DFT results

DFT-HSE06 run on NbRh₄Al (F4̄3m) finished: ΔEf = -0.3 eV atom⁻¹
RPA@r2SCAN run on ordered Hf₀.₅Ti₀.₅SiC₂ (P3m1) finished: ΔEf = -0.1 eV atom⁻¹
DFT-PBEsol run on HfIrAg (Cmcm) finished: ΔEf = -0.5 eV atom⁻¹
DFT-PBEsol run on Na4TiVF10 (C2/m) finished: ΔEf = -3.0 eV atom⁻¹
MACE-MPA-0 (machine-learned potential) run on Eu₃SnSeTe₃ (R3m) finished: ΔEf = -1.4 eV atom⁻¹
MACE-MPA-0 (machine-learned potential) run on LiCd₂GaS₄ (I4̄) finished: ΔEf = -0.8 eV atom⁻¹
AM05 run on Na₂H₄AlO₄Cl (P4/nmm) (remark: doubtful: it includes the strain energy of another functional's geometry) finished: ΔEf = -1.7 eV atom⁻¹
MACE-MPA-0 (machine-learned potential) run on MnRu₃Al₂ (P4/mmm) (remark: not the ground state) finished: ΔEf = -0.5 eV atom⁻¹
MACE-MPA-0 (machine-learned potential) run on BaSnBi₂ (Cmcm) finished: ΔEf = -0.4 eV atom⁻¹
r2SCAN+rVV10 run on Ni₆Al₅Sn (Cmmm) finished: ΔEf = -0.5 eV atom⁻¹
BEEF-vdW run on GeGaSbSe (P3m1) finished: ΔEf = -0.2 eV atom⁻¹
DFT-r2SCAN run on LaY2Co4In2 (C2/m) finished: ΔEf = -0.2 eV atom⁻¹
SOGGA11 run on Zr₂Ni₂GeSb (I4̄2d) (remark: doubtful: it includes the strain energy of another functional's geometry) finished: ΔEf = -0.8 eV atom⁻¹
DFT-PBEsol run on Sr2CdPd4Sb3 (P-4m2) finished: ΔEf = -0.8 eV atom⁻¹
r2SCAN+D3(BJ) run on CCl₃F₃Si (C2/m) finished: ΔEf = -1.6 eV atom⁻¹
DFT-r2SCAN run on Ag₂B (P6₃/mmc) finished: ΔEf = 0.8 eV atom⁻¹
DFT-r2SCAN run on Cr4AgCdSe8 (F-43m) finished: ΔEf = -0.7 eV atom⁻¹
DFT-r2SCAN run on spinel Co3Se4 (Fd-3m) finished: ΔEf = -0.3 eV atom⁻¹ [expt.: Co0.75Se (alloy): formation enthalpy = -54.5 kJ/mol (298.15 K, recalculated from high-temperature measurements)]
DFT-r2SCAN run on Zr₃CN₂ (P3̄m1) finished: ΔEf = -1.6 eV atom⁻¹
DFT-r2SCAN run on In₃AsS₃ (Cm) finished: ΔEf = -0.6 eV atom⁻¹
DFT-r2SCAN run on LuLa₃O (Pm3̄m) finished: ΔEf = -1.2 eV atom⁻¹
DFT-HSE06 run on ordered Cd₀.₂₅Mg₀.₇₅O (Pmm2) finished: ΔEf = -2.3 eV atom⁻¹
SevenNet-l3i5 (machine-learned potential) run on NiAgAl₄ (P4/mmm) finished: ΔEf = -0.3 eV atom⁻¹
DFT (LDA) run on MoPt4Se10 (C2/m) (remark: doubtful: it includes the strain energy of another functional's geometry) finished: ΔEf = -0.3 eV atom⁻¹
r2SCAN+D3(BJ) run on Sn₃SSe₃Te₂ (P3m1) finished: ΔEf = -0.3 eV atom⁻¹
DFT-r2SCAN run on BaCuAsF (P4/nmm) finished: ΔEf = -2.0 eV atom⁻¹
DFT-r2SCAN run on PbLaAgSe3 (P21/m) finished: ΔEf = -1.2 eV atom⁻¹
r2SCAN+rVV10 run on Zr₆AuSn (Pm3̄) finished: ΔEf = -0.4 eV atom⁻¹
DFT-HSE06 run on SrMoCO₂ (P4/mmm) (remark: doubtful: it includes the strain energy of another functional's geometry) finished: ΔEf = -1.2 eV atom⁻¹
rVV10 run on Ti2Br5F (Amm2) finished: ΔEf = -1.8 eV atom⁻¹
MACE-MPA-0 (machine-learned potential) run on MgTiS₃ (C2/c) finished: ΔEf = -1.2 eV atom⁻¹
MACE-MPA-0 (machine-learned potential) run on SrMgSb (I4/mmm) finished: ΔEf = -0.7 eV atom⁻¹